DFT results

## NiAs-type molybdenum mononitride (space group P6₃/mmc)
PBE results
density of states within about 0.2 eV of the Fermi level: 0.459 states/eV per atom
mean Fermi velocity: 7.038 10⁵ m/s